DFT results

Crystal; Symmetry; Theory; Average volume per atom [Å3/atom]
Ti2Ir2In; P4/mbm; MACE-MPA-0 (machine-learned potential); 16.6